DFT results

r2SCAN+rVV10 run on H-terminated Si0.5Ge0.5(100)-(2×1) (one H per dimer atom), band of the Ge-H stretch of GeH bonded to Ge and two Si (one mode per cell) at the reacting site before the step Si-H* + MoO2Cl2 → Si-MoO2Cl* + HCl, 1.2 nm² supercell (remark: one random arrangement of the alloy) finished: ν̃_harm = 2062 cm-1, 0→1 transition wavenumber (Morse oscillator estimate) = 1981 cm-1, vibrational wavenumber in the harmonic approximation with hydrogen exchanged for deuterium = 1468 cm-1
rev-vdW-DF2 run on α-cristobalite SiO2(101) slab bearing 4.9 single silanols (≡Si-OH) per square nanometer of surface, band of the bend of OH bonded to Si (one mode per cell) at the reacting site before the step Hf-O-H* + SiCl4 → Hf-O-SiCl3* + HCl (earlier: HfCl4 binds at O-H and loses Cl as HCl, then H2O replaces the grafted group's Cl with OH, releasing HCl (three times)), 1.6 nm² supercell (remark: such values missed their lab check in r2SCAN+rVV10) finished: ν̃_harm = 1073 cm-1
rev-vdW-DF2 run on Si(001)-(2×1) slab with the remaining surface sites passivated by hydrogen, band of the Ge-H stretch of GeH2 bonded to two Si (the higher in wavenumber of 2 such; one mode per cell) at the reacting site before the step Cl* + H* → HCl(g) (with one atom from each of two neighbouring top atoms that aren't dimerised (GeH-Cl and GeH-H); each site atom also has an outer H), 2.4 nm² supercell finished: ν̃_harm = 2072 cm-1
rev-vdW-DF2 run on bare copper (111) substrate, band of the skeletal bend at CH bonded to two C (mixed with the bend of CH bonded to two C and Cu; C-C stretch of CH bonded to two C; the 2nd highest in wavenumber of 5 such; one mode per cell) at the reacting site after the step aniline → NHPh* + H* (aniline dissociates at a bond to H), 0.9 nm² supercell (remark: such values missed their lab check in r2SCAN+rVV10; the product may have lower forms) finished: ν̃_harm = 808 cm-1
rev-vdW-DF2 run on bare ruthenium (0001) substrate, band of the antisymmetric Ru-N stretch of NH bonded to N and two Ru (mixed with the skeletal bend at NH bonded to N and two Ru; one mode per cell) at the reacting site after the step N2H4 → NHNH2* + H* (N2H4 dissociates at a bond to H), 1.0 nm² supercell (remark: such values missed their lab check in r2SCAN+rVV10; the product may have lower forms) finished: ν̃_harm = 350 cm-1
r2SCAN+rVV10 run on Ge(100)-(2×1) with 0.5 ML OH and 0.5 ML H (one of each on every dimer, OH all on one side of the row), loss peak (mostly the O-H stretch of OH bonded to Ge) in the infrared difference spectrum (after less before, reacting groups only, field normal to the surface, 20 cm-1 line width) of the step O-H* + Hf(NMe2)4 → O-Hf(NMe2)3* + HNMe2, 1.3 nm² supercell (remark: the product may have lower forms) finished: ν̃_harm = 3761 cm-1
RPBE at r2SCAN's lattice run on monoclinic HfO2 [P21/c], C on O's site next to Lu on Hf's site, charge +3, at a 3-fold site of O, C1 symmetry, local vibrational mode: the 2nd highest of 3, an asymmetric O-C-O stretch (remark: its lab check passed, but had no case like this; the structure may be metastable in r2SCAN) finished: ν_harm = 1133 cm-1
RPBE at r2SCAN's lattice run on 4H-SiC, F_C–Ga_Si center, 4H polytype, charge 0, Cs symmetry, local vibrational mode: the only one, mainly a stretch of Si-F, in a phonon gap (remark: its lab check passed, but had no case like this) finished: ν_harm = 665 cm-1
DFT (PBEsol) run on bare (0001)-oriented β-Si3N4 surface, band of the symmetric Si-N stretch of N bonded to Hf and two Si (mixed with the skeletal bend at Si bonded to Cl, Hf and three N; one mode per cell) at the reacting site after the step HfCl4 → HfCl3* + Cl*, 1.5 nm² supercell (remark: such values missed their lab check in r2SCAN+rVV10; the product may have lower forms; less sure, as it couples to atoms that were held) finished: ν̃_harm = 797 cm-1
r2SCAN+rVV10 run on hydroxylated α-Al2O3(0001), with 15.3 bridging OH per nm², gain peak (mostly the C-H stretch of CH3 bonded to O) in the infrared difference spectrum (after less before, reacting groups only, field normal to the surface, 20 cm-1 line width) of the step O-H* + Hf(MeCp)2Me(OMe) → O-Hf(MeCp)2(OMe)* + CH4, 1.4 nm² cell (remark: such values missed their lab check in r2SCAN+rVV10; the product may have lower forms) finished: ν̃_harm = 3002 cm-1
rev-vdW-DF2 run on GaN(0001), with OH on three in four of the top Ga atoms and H2O on the rest, band of the O-H stretch of hydrogen-bonded OH bonded to Ga (one mode per cell), 1.0 nm² cell (remark: the slab has an unscreened polarization field) finished: ν̃_harm = 3500 cm-1
rev-vdW-DF2 run on clean Si0.25Ge0.75(001)-2×1, band of the Si-H stretch of SiH bonded to two Cl and Si (one mode per cell) at the reacting site after the step SiH2Cl2(g) → SiHCl2* + H* (at the two atoms of one dimer (bare Si and bare Si)), 2.5 nm² supercell (remark: the product may have lower forms) finished: ν̃_harm = 2132 cm-1
r2SCAN+rVV10 run on hydroxylated β-Ga2O3(010), with 5.8 terminal OH and 5.8 bridging OH per nm², band of the bend of OH bonded to two Ga (the 3rd highest in wavenumber of 6 such; 2 modes per cell), 1.4 nm² cell (remark: such values missed their lab check in r2SCAN+rVV10; noisy force constants) finished: harmonic vibrational frequency (intensity-weighted average) = 1099 cm-1, vibrational wavenumber in the harmonic approximation with hydrogen exchanged for deuterium = 827 cm-1
PBEsol at r2SCAN's lattice run on InGaZnO4 [P2/m], Si on Ga's site next to a vacancy of In, Ga and Zn ordered in rows, charge -2, C1 symmetry, local vibrational mode: the highest of 4, mainly a stretch of O-Si (remark: its lab check passed, but had no case like this) finished: ν_harm = 877 cm-1
ωB97X-D3(BJ) run on gaseous NClBr⁻, triplet, in loosely held pieces, anion of: bromochloronitrogen finished: harmonic vibrational frequency of mode 1 of 4 (ascending order) = 92 cm-1, harmonic vibrational frequency of mode 2 of 4 (ascending order) = 98 cm-1, harmonic vibrational frequency of mode 3 of 4 (ascending order) = 100 cm-1, harmonic vibrational frequency of mode 4 of 4 (ascending order) = 890 cm-1